Simulation summary

With r2SCAN+D3(BJ)-ATM, we obtain for cubic MoRu (110) in Pm-3m, No. 221 (8.8 Å film) (remark: doubtful: the cells may differ in a second way, such as a distortion that only some of them made, so their differences needn't come from the stated change) a surface energy of 2.1 J/m².